First-principles data

Compound	Symmetry	Case	Functional	Remark	Result
GeSiO$_{4}$	I-4	-	r²SCAN	-	largest component of the Pockels tensor 1.72 pm/V; maximum electro-optic figure of merit n³r 6.30 pm/V; highest n³r normalized by the relative permittivity in the field direction 1.48 pm/V
K$_{3}$SbO$_{3}$	P2$_{1}$3	-	r²SCAN	-	vibrational contribution to the free energy at 50 K 41 meV atom⁻¹; vibrational contribution to the free energy at 100 K 37 meV atom⁻¹; vibrational contribution to the free energy at 200 K 19 meV atom⁻¹; vibrational contribution to the free energy at 298 K -10 meV atom⁻¹; vibrational contribution to the free energy at 600 K -137 meV atom⁻¹; vibrational contribution to the free energy at 1000 K -364 meV atom⁻¹
MoHoSr$_{2}$O$_{6}$	P2$_{1}$/c	-	r2SCAN+U	-	√⟨u_a²⟩ of Sr at 298 K 0.091 Å; √⟨u_b²⟩ of Sr at 298 K 0.091 Å; rms displacement of Sr along c at 298 K 0.088 Å; √⟨u_a²⟩ of Ho at 298 K 0.064 Å; √⟨u_b²⟩ of Ho at 298 K 0.061 Å; rms displacement of Ho along c at 298 K 0.064 Å
Sr2ZnBiAs	P21/m, no. 11	temp. 300 K	r2SCAN+rVV10	-	median speed of heat-carrying phonons along the lowest-κ direction 1.1 km s⁻¹; median lifetime of heat-carrying phonons along the direction of lowest thermal conductivity 13 ps
In$_{3}$AsTe$_{3}$	Cm	electrons as charge carriers	r2SCAN+SOC	The undoped crystal's own electrons and holes change the coefficient by 10 μV/K or more up to 10¹⁸ per cm³ at 300 K, up to 10¹⁹ at 600 K and up to 10¹⁹ at 900 K, and the second set's often at heavier doping and lower temperature too. Those values hang on the gap, and on giving electrons and holes the same relaxation time. r2SCAN usually makes a gap too narrow. HSE06 gives these bands a gap of 0.37 eV	Seebeck coefficient S at T = 900 K and doping concentration 1e+18 cm⁻³ -76 μV K⁻¹; Seebeck coefficient S at T = 900 K and doping concentration 1e+19 cm⁻³ -106 μV K⁻¹; Seebeck coefficient S at T = 900 K and doping concentration 1e+20 cm⁻³ -105 μV K⁻¹
Al$_{2}$Zn$_{3}$SeS$_{5}$	R3	hole carriers	r2SCAN+SOC	-	Seebeck coefficient S at T = 600 K and doping concentration 1e+18 cm⁻³ 685 μV K⁻¹; Seebeck coefficient S at T = 600 K and doping concentration 1e+19 cm⁻³ 486 μV K⁻¹; Seebeck coefficient S at T = 600 K and doping concentration 1e+20 cm⁻³ 290 μV K⁻¹; Seebeck coefficient S at T = 600 K and doping concentration 1e+21 cm⁻³ 106 μV K⁻¹
CuAg$_{3}$I$_{4}$	I-42m	-	r2SCAN+rVV10	-	rms displacement of Ag along c at 298 K 0.249 Å; root-mean-square displacement of silver perpendicular to the c axis at 298 K 0.248 Å; rms displacement of Cu along c at 298 K 0.204 Å; root-mean-square displacement of copper perpendicular to the c axis at 298 K 0.208 Å; rms displacement of I along c at 298 K 0.193 Å; root-mean-square displacement of iodine perpendicular to the c axis at 298 K 0.192 Å
KCu3Se2	C2/m	-	HSE06+SOC	-	undoped Seebeck coefficient α at 600 K (scattering rate ∝ DOS) -826 μV K⁻¹; undoped Seebeck coefficient α at 900 K (scattering rate ∝ DOS) -552 μV K⁻¹
VScBa$_{2}$O$_{6}$	Fm-3m	-	r²SCAN	-	maximum phonon frequency 755 cm^-1; mean phonon frequency 302 cm^-1; Debye temperature from the first moment of the phonon density of states 580 K; maximum phonon gap width Δω$_{max}$ 110 cm^-1; vibrational zero-point energy 56.2 meV atom⁻¹; constant-volume specific heat capacity at 298 K 0.437 J g⁻¹ K⁻¹
Ta$_{2}$CN	P4/mmm	C(1s) photoemission peak, reference: graphite, in space group 194	r²SCAN	-	core-level binding energy referenced to the Fermi level 283.16 eV; core-level shift (CLS) -1.24 eV; initial-state CLS -0.03 eV; screening contribution to the core-level shift -1.21 eV
Sc$_{2}$Pt$_{2}$O$_{7}$	Fd-3m	-	r²SCAN	-	highest polar LO phonon frequency 727 cm^-1
AlInZnTeSe$_{3}$	P1	electrons as charge carriers	HSE06+SOC	-	Seebeck coefficient S at T = 900 K and doping concentration 1e+18 cm⁻³ -448 μV K⁻¹; Seebeck coefficient S at T = 900 K and doping concentration 1e+19 cm⁻³ -260 μV K⁻¹; Seebeck coefficient S at T = 900 K and doping concentration 1e+20 cm⁻³ -137 μV K⁻¹